Computed values

When CdPSbSi (space group I2$_1$2$_1$2$_1$, #24) is calculated with DFT-LDA, the electron effective mass is 0.10 m₀. We ran DFT (PBEsol) on YGa (space group Cmcm) and found that its electronic DOS in a window of about ±0.2 eV centered on the Fermi energy is 0.863 states/eV per atom and its average Fermi velocity is 2.939 10⁵ m/s. When N$_2$OTi$_2$ (space group I4/mmm, #139) is calculated with WC (remark: doubtful), the electron effective mass is 0.23 m₀. When CdGaSrZn$_2$ (space group I4mm, #107) is calculated with HSEsol, the theoretical band gap E$_g$ is 0.0 eV. We ran DFT (PBEsol) on GaAlInB2N5 (space group Cm) (-1.6% biaxial strain in the (001) plane) and found that its lowest zone-centre optic mode frequency (negative when imaginary) is 111.1 cm⁻¹, its orientationally averaged electronic relative permittivity ε$_r$,∞ is 5.939 and its direction-averaged n(0) is 2.437. We ran HSE06 hybrid DFT on ZrTaSi2 (space group Pmc21) and found that its electronic DOS in a window of about ±0.4 eV centered on the Fermi energy is 0.370 states/eV per atom and its largest normal-mode wavenumber at the simulation cell's Brillouin-zone center is 439.6 cm⁻¹. We ran r2SCAN meta-GGA on Ge$_7$Pb (space group P$\bar{4}$m2, #115) and found that its ΔE$_f$ is 0.1 eV/atom. We ran r2SCAN+D3(BJ) on monoclinic InSe (+2.25% shear strain between [010] and [100]) and found that its ⟨d$_{NN}$⟩ is 2.678 Å, its smallest first-neighbour distance of selenium is 2.678 Å and its largest Se–ligand distance in the first coordination shell is 2.687 Å. We ran r2SCAN+D3(BJ) on Bi$_2$I$_2$STe (space group P3m1, #156) (remark: without LO-TO splitting) and found that its highest Γ-point phonon frequency is 226 cm⁻¹. We ran DFT-LDA on CsNaO (space group P4/nmm) (remark: doubtful: it relaxed to a cell whose proportions differ from the given one's by over 8%) and found that its Debye temperature from elastic constants is 222.4 K. When Ge$_2$SSe$_2$Te (space group P3m1, #156) is calculated with HSE12s, the theoretical band gap E$_g$ is 0.0 eV. We ran RPA@r2SCAN on BaN$_2$O$_4$SrTa$_2$ (space group I4mm, #107) (remark: doubtful: the cell and its end members may not have kept one structure) and found that its formation energy referenced to the P4mm phases of SrTaNO$_2$ and BaTaNO$_2$ is 2.663 meV atom⁻¹. When CuMg2AlTe4 (space group I-42m) is calculated with r2SCAN meta-GGA, the ε(0) is 9. When FeMnNi (space group I4mm, #107) (on the lattice of FePdNi) is calculated with DFT (PBEsol), the electronic DOS in a window of about ±0.2 eV centered on the Fermi energy is 1.052 states/eV per atom, the average Fermi velocity is 2.386 10⁵ m/s, the spin polarization ratio near the Fermi energy is -24.19 % and the maximum local spin moment is 3.183 Bohr magnetons. We ran HSE06 hybrid DFT on Mo$_3$S$_2$Se$_3$Te (space group Cm, #8) (remark: doubtful: it includes the strain energy of another functional's geometry) and found that its formation energy referenced to the Cm phases of MoSSe and MoTeSe is 1.28 meV atom⁻¹. When CaK$_2$S$_4$Sn$_2$ (space group C2/m, #12) is calculated with HSE06 hybrid DFT, the theoretical band gap E$_g$ is 1.6 eV. We ran GW (G0W0@r2SCAN) on ordered Sn$_{0.25}$Ge$_{0.75}$Se$_2$ (space group P$\bar{4}$, #81) and found that its theoretical band gap E$_g$ is 2.6 eV. When PtS$_2$SnTe$_2$ (space group P2/m, #10) (-3.6% uniaxial strain along [100]) is calculated with HSE06+D3(BJ), the cell volume per atom is 23 Å^3/atom. When Pd$_2$PtSc (space group P4/mmm, #123) is calculated with rev-vdW-DF2, the cell volume per atom is 16 Å^3/atom. We ran PET-MAD-S 1.6 (machine-learned potential) on LaLi$_2$ScTe$_4$ (space group P2/m, #10) and found that its VRH shear modulus G is 18.15 GPa, its E$_{VRH}$ is 46.28 GPa, its Poisson's ratio from the Hill-averaged bulk and shear moduli is 0.275, its v$_L$ (polycrystal) is 3.381 km s⁻¹, its transverse wave speed c$_T$ in a polycrystalline solid is 1.883 km s⁻¹ and its Debye temperature from elastic constants is 203.8 K. We ran r2SCAN meta-GGA on As$_5$BGa$_4$ (space group I$\bar{4}$m2, #119) (+1% uniaxial strain along [100]) and found that its theoretical band gap E$_g$ is 0.7 eV. When ordered Rb0.5K0.5AsF4 (space group No. 5) is calculated with DFT (PBEsol), the electron effective mass is 1.80 m₀. When AlO$_4$V (space group Cmcm, #63) is calculated with r2SCAN+D3(BJ)-ATM, the ΔE$_f$ is -2.8 eV/atom. When MoPdZr$_2$ (space group P4/mmm, #123) is calculated with AM05, the electronic DOS in a window of about ±0.2 eV centered on the Fermi energy is 0.673 states/eV per atom and the average Fermi velocity is 3.699 10⁵ m/s.